Calculated properties

amorphous ternary oxide containing gallium and zinc in a mole ratio of 5 to 1, O atom (bonded to 3 Ga; 2.64 Å from the defect) at an O vacancy holding one H (charge -1; as H on metal; the missing O was bonded to 3 Ga; nearest metals Ga at 1.6 Å, Ga at 1.7 Å, Ga at 2.2 Å, Ga at 3.2 Å and Ga at 3.3 Å) / HSE06 on r2SCAN geometries (remark: such values missed their lab check; a learned potential made the glass; metals trap two of the electrons) / quadrupole coupling C_Q of ¹⁷O: 5.65 MHz
amorphous ternary oxide containing indium and gallium in a mole ratio of 1 to 1, O atom (neighbours Ga at 1.82 Å (which has 4 O), Ga at 2.08 Å (4 O), In at 2.15 Å (6 O), In at 2.27 Å (6 O); 2.36 Å from the defect) at an O vacancy (charge 0; the missing O was bonded to 1 In and 2 Ga; nearest metals In at 1.5 Å, Ga at 1.8 Å, Ga at 2.5 Å, Ga at 3.0 Å and Ga at 3.6 Å) / LAK on r2SCAN geometries (remark: such values missed their lab check; a learned potential made the glass) / quadrupole coupling C_Q of ¹⁷O: -3.25 MHz / field-gradient asymmetry η: 0.18
amorphous Ga-Zn oxide (Ga:Zn = 1:1), O atom (bonded to 1 Ga and 3 Zn; 2.95 Å from the defect) at an O vacancy holding one H (charge +1; as H on metal; the missing O was bonded to 2 Ga and 1 Zn; nearest metals Ga at 1.5 Å, Ga at 2.1 Å, Zn at 2.3 Å, Ga at 3.3 Å and Ga at 3.4 Å) / r2SCAN (remark: such values missed their lab check; a learned potential made the glass) / quadrupole coupling C_Q of ¹⁷O: 1.54 MHz / field-gradient asymmetry η: 0.39
amorphous ternary oxide containing gallium and zinc in a mole ratio of 1 to 5, O atom (bonded to 2 Ga and 2 Zn at 1.88 to 2.29 Å), melt-quench model no. 6, without defects / LAK on r2SCAN geometries (remark: such values missed their lab check; a learned potential made the glass) / quadrupole coupling C_Q of ¹⁷O: 2.97 MHz
amorphous In-Ga oxide (In:Ga = 1:5), O atom (bonded to 3 Ga at 1.81 to 1.89 Å), defect-free, quenched sample 8 / LAK on r2SCAN geometries (remark: such values missed their lab check; a learned potential made the glass) / quadrupole coupling C_Q of ¹⁷O: 4.48 MHz
amorphous ternary oxide containing indium and zinc in a mole ratio of 1 to 5, O atom (bonded to 1 In and 2 Zn; to 2 In and 2 Zn without the defect; 2.03 Å from the defect) at an O vacancy (charge +2; the missing O was bonded to 2 In and 2 Zn; nearest metals In at 2.4 Å, In at 2.5 Å, Zn at 2.6 Å, Zn at 2.6 Å and Zn at 3.4 Å) / HSE06 on r2SCAN geometries (remark: such values missed their lab check; a learned potential made the glass) / quadrupole coupling C_Q of ¹⁷O: -3.27 MHz
amorphous ternary oxide containing indium and zinc in a mole ratio of 5 to 1, O atom (bonded to 3 In; 3.46 Å from the defect) at interstitial H (charge +1; as a hydroxyl; nearest metals In at 2.6 Å, In at 2.8 Å, In at 2.9 Å, In at 2.9 Å and In at 3.1 Å) / LAK on r2SCAN geometries (remark: such values missed their lab check; a learned potential made the glass) / quadrupole coupling C_Q of ¹⁷O: 4.72 MHz
amorphous phase of In-Ga-Zn-O with 2:1:2 cation stoichiometry, O atom (bonded to 3 In and 1 Zn; 3.29 Å from the defect) at two interstitial H from a split H2 (charge 0; as one H on metal and a hydroxyl; the metals nearest to either H are Zn at 1.6 Å, In at 2.7 Å, In at 2.8 Å, Zn at 2.8 Å and In at 3.1 Å) / LAK on r2SCAN geometries (remark: such values missed their lab check; a learned potential made the glass) / quadrupole coupling C_Q of ¹⁷O: 2.43 MHz